With transition-state theory on optB88-vdW//r2SCAN+rVV10, we obtain for bis(ethylcyclopentadienyl)ruthenium adsorbed on a full inhibitor layer of butyl(dimethylamino)dimethylsilane (bound by SiMe2(nBu)(NMe2) + H* → SiC6H15* + C2H7N; 2.1 per nm²), less one molecule per cell, on amorphous SiO2 with 4.1 OH per nm² (1.45 nm² cell, gas at 10 Pa) (remark: not checked against measurements; one patch of a glass that a learned potential made; the slab has a lower form; with estimated vibrations) a base-10 logarithm of the equilibrium fractional coverage of the intact adsorbate at 250 °C, without reactions of -1.7.